Simulation summary

r2SCAN+D3(BJ) run on W2Re2SSe7 (#6), +2.4% uniaxial strain along [100] finished: longest distance from S to its first shell of neighbours = 2.397 Å, mean transverse strain = -0.514 %
rev-vdW-DF2 run on orthorhombic GeS (Pnma), +3% biaxial strain in the (100) plane finished: longest distance from S to its first shell of neighbours = 2.482 Å, strain normal to the (100) plane = -1.521 %
r2SCAN run on Cd6TeS3Se2 (#8), -0.5% biaxial strain in the (001) plane finished: longest distance from S to its first shell of neighbours = 2.585 Å, strain normal to the (001) plane = 0.611 %
PBE run on Pb2ScTaS6 (#12), -0.5% uniaxial strain along [100] finished: longest distance from S to its first shell of neighbours = 2.577 Å, mean transverse strain = 0.178 %
r2SCAN run on lautite (CuAsS), -1% biaxial strain in the (010) plane finished: longest distance from S to its first shell of neighbours = 2.281 Å, strain normal to the (010) plane = 0.891 %
PBEsol run on BeS2 (#66) finished: longest distance from S to its first shell of neighbours = 2.102 Å
PBE+D3(BJ) run on Hf3S4Se2 (#8), -1% biaxial strain in the (010) plane finished: longest distance from S to its first shell of neighbours = 2.546 Å, strain normal to the (010) plane = 0.264 %
PBE+D3(BJ) run on WSSe (#8), -1.5% uniaxial strain along [010] finished: longest distance from S to its first shell of neighbours = 2.409 Å, mean transverse strain = 0.294 %
rev-vdW-DF2 run on Tl4Ga4SSe7 (#6), +3% biaxial strain in the (001) plane finished: longest distance from S to its first shell of neighbours = 2.638 Å, strain normal to the (001) plane = -2.496 %
rev-vdW-DF2 run on MnNiP2S6 (#5), -2.4% biaxial strain in the (001) plane finished: longest distance from S to its first shell of neighbours = 2.034 Å, strain normal to the (001) plane = 1.028 %
PBE+D3(BJ) run on MnReS4 (#2), -1.5% uniaxial strain along [001] finished: longest distance from S to its first shell of neighbours = 2.467 Å, mean transverse strain = 0.353 %
PBEsol run on Cd3ZnS2Se2 (#6), +1.2% biaxial strain in the (001) plane finished: longest distance from S to its first shell of neighbours = 2.562 Å, strain normal to the (001) plane = -1.022 %
PBEsol run on Mg3HgSTe3 (Pmm2), -1% uniaxial strain along [100] finished: longest distance from S to its first shell of neighbours = 2.627 Å, mean transverse strain = 0.343 %
r2SCAN+D3(BJ) run on aluminium thiophosphate (#23), +0.8% biaxial strain in the (001) plane finished: longest distance from S to its first shell of neighbours = 2.254 Å, strain normal to the (001) plane = -0.971 %
r2SCAN run on BeZnSTe (#8), +1.6% biaxial strain in the (001) plane finished: longest distance from S to its first shell of neighbours = 2.387 Å, strain normal to the (001) plane = -1.256 %
PBE run on HfZrTi2S8 (#35) finished: longest distance from S to its first shell of neighbours = 2.599 Å
PBE+D3(BJ) run on HfSnS3Se (#8), -2% biaxial strain in the (001) plane finished: longest distance from S to its first shell of neighbours = 2.680 Å, strain normal to the (001) plane = 1.199 %
r2SCAN run on berthierite (FeSb2S4) (Pnma) (remark: doubtful) finished: longest distance from S to its first shell of neighbours = 2.459 Å
rev-vdW-DF2 run on PdSeS (Pca21), +3% biaxial strain in the (010) plane finished: longest distance from S to its first shell of neighbours = 2.427 Å, strain normal to the (010) plane = -9.018 %
PBEsol run on Sn2SSe (#25), -0.5% uniaxial strain along [010] finished: longest distance from S to its first shell of neighbours = 3.089 Å, mean transverse strain = 0.039 %
r2SCAN run on Sr2SnS4 (#40), +2% uniaxial strain along [100] finished: longest distance from S to its first shell of neighbours = 2.425 Å, mean transverse strain = -0.626 %
PBE run on Ag2Cu2OS (#35), -3% uniaxial strain along [100] finished: longest distance from S to its first shell of neighbours = 2.362 Å, mean transverse strain = 1.258 %
PBE+D3(BJ) run on MoReS4 (#8), -1.2% uniaxial strain along [010] finished: longest distance from S to its first shell of neighbours = 2.449 Å, mean transverse strain = 0.342 %
PBEsol run on WOS (#65) finished: longest distance from S to its first shell of neighbours = 2.372 Å